| Formula | Symmetry | Theory | Result |
|---|---|---|---|
| cesium niobium antimonide (CsNb2Sb2) | P-3m1, no. 164 | r²SCAN+rVV10 | density 6.24 g/cm³; energy above competing phases 69 meV/atom; cohesive energy 4.39 eV/atom; states at Fermi level 0.38 per eV per atom |
| CoPO4 (cobalt(III) phosphate) | Cmcm, no. 63 | DFT-r2SCAN | density 4.01 g/cm³; energy above competing phases -16 meV/atom; cohesive energy 5.13 eV/atom |
| Pr2OBr2 | P-4m2 | rev-vdW-DF2 | density 6.35 g/cm³; energy above competing phases -10 meV/atom |
| manganese vanadium selenide (MnV2Se3) | P-6m2, no. 187 | DFT-r2SCAN | density 5.72 g/cm³; energy above competing phases 36 meV/atom; cohesive energy 4.34 eV/atom |